Simulation summary

With LDA+SOC, we obtain for a two-dimensional structure of MoSeTe [No. 186] (N = 2 layers) (remark: doubtful) an ionization potential (IP) of 4.40 eV.

With PBE0@PBE, we obtain for a two-dimensional structure of InGaSe2 [No. 160] (N = 3 layers) a calculated energy band gap of 1.89 eV.

With rVV10, we obtain for a substitutional gallium impurity at the tin site (GaSn) in SnCdSeTe [No. 160] (on 1 of 7 sublattice sites) a substitution energy E_sub of 0.20 eV.

With HSE06@PBE, we obtain for the (010) surface of monoclinic NaOH [P21/m] (6.8 Å film) a calculated energy band gap of 4.30 eV.

Calculations on HfZrSiGeO8 [No. 119] with DFT (PBEsol) yield a ρ of 6.147 g/cm^3, a mean nearest-neighbor separation of 1.761 Å, a cell parameter a of 6.639 Å, a lattice parameter c of 6.110 Å, an average bond length from Si to its 4 closest atoms of 1.640 Å and an average bond length from Ge to its 4 closest atoms of 1.740 Å.

Calculations on a (0001) slab of Zn (thickness ≈ 7 Å, Hg substituted for the outermost Zn) with WC yield a work function of 3.87 eV.

With RPBE, we obtain for the (10-10) facet of w-BN (film thickness 13.2 Å) a conduction band minimum below the vacuum level of 2.47 eV. Experiment gives BN (cubic, F-43m) an electron affinity of -0.3 eV.

Calculations on HgSnCO [No. 160] with DFT (PBE) yield an incompressibility of 98 GPa.

Calculations on a substitutional phosphorus impurity at the sulfur site (PS) (site 2 of 3) in CdZn5S3Se3 [No. 156] (on 1 of 9 sublattice sites) with MS2 (remark: doubtful: the moment doesn't fit the electron count, so bands are partly filled on this k-mesh) yield a calculated widest gap in the density of states around EF of 1.270 eV and a calculated energy gap between occupied and unoccupied states of 0.000 eV.

Calculations on a two-dimensional structure of TiSnSe4 [No. 12] (1 monolayer) with PBE+D3(BJ) yield a mean nearest-neighbor separation of 2.598 Å, a geometric thickness (center to center of the outermost atoms) of 3.183 Å, a cell parameter a of 3.589 Å and a unit-cell parameter b of 6.553 Å.

Calculations on Ga2Te5 [I4/m] with r2SCAN meta-GGA yield a volume of 32.6 A^3/atom.

Calculations on B substituting for Si (site 2 of 6) in Si3CGe2 [Cm] (1 in 18) with r²SCAN+D3(BJ)-ATM yield a substitution energy E_sub of 0.47 eV.

With DFT (PBE), we obtain for the (100) facet of HfZrO4 [No. 65] (film thickness 13.8 Å) an ionization potential (IP) of 7.35 eV.

With MACE-MPA-0+D3(BJ) (machine-learned potential), we obtain for the (010) facet of Ti2N2O [No. 36] (film thickness 9.0 Å) a surface energy of 1.48 J m⁻².

With revPBE, we obtain for a neutral hydrogen interstitial (H_{i}) in SiGe3N4O2 [No. 1] (30-atom supercell, referenced to the pure elements) (remark: doubtful: it includes the strain energy of another functional's geometry) a defect formation energy of 1.96 eV.

Calculations on a neutral antimony-on-gallium antisite (SbGa) (site 1 of 2) in InGaAlSb2As [No. 6] (24-atom simulation cell) with r2SCAN meta-GGA yield an avg. 1NN radial relaxation around the defect (+ outward, − inward) of 0.231 Å and a largest host-atom relaxation distance of 0.376 Å.